[LAK] Ni2AuZn in Cmmm (remark: doubtful): mean Fermi velocity = 3.449 10⁵ m/s
[DFT-HSE06] Sr2CaAl in P4mm (remark: doubtful): mean Fermi velocity = 3.839 10⁵ m/s
[MS1] NbTaAl2 in Cmmm (remark: doubtful): mean Fermi velocity = 4.744 10⁵ m/s
[vdW-DF2] LaNi2Ge in R-3m: mean Fermi velocity = 4.083 10⁵ m/s
[TPSS] MnCo2Al in Fm-3m: mean Fermi velocity = 1.596 10⁵ m/s, spin polarisation near the Fermi level = 83.89 %, largest spin moment on one atom = 2.642 μB
[DFT-PBEsol] hcp Co, +2% uniaxial strain along [1-100], other dimensions held (remark: doubtful): mean Fermi velocity = 3.418 10⁵ m/s
[HSEsol] SnBi3 in Pmm2 (remark: doubtful): mean Fermi velocity = 9.099 10⁵ m/s
[DFT (LDA)] Zr2NbAu in P4/mmm (remark: doubtful): mean Fermi velocity = 3.601 10⁵ m/s
[DFT-r2SCAN] RbCoSe2 in I-4m2 (remark: doubtful): mean Fermi velocity = 3.301 10⁵ m/s
[DFT-PBEsol] RbErTe2 in R-3m: mean Fermi velocity = 0.534 10⁵ m/s, spin polarisation near the Fermi level = -86.77 %, largest spin moment on one atom = 2.659 μB
[DFT-r2SCAN] CuRh2Pt in I4/mmm: mean Fermi velocity = 2.851 10⁵ m/s, Drude plasma energy (mean over directions) = 4.593 eV, Drude plasma energy (in the basal plane) = 5.168 eV, Drude plasma energy (along c) = 3.145 eV, resistivity times mean free path, ρλ (mean over directions) = 9.802 10⁻¹⁶ Ω m², resistivity times mean free path, ρλ (in the basal plane) = 8.239 10⁻¹⁶ Ω m²
[revTPSS] NbAg in P4/nmm (remark: doubtful): mean Fermi velocity = 5.114 10⁵ m/s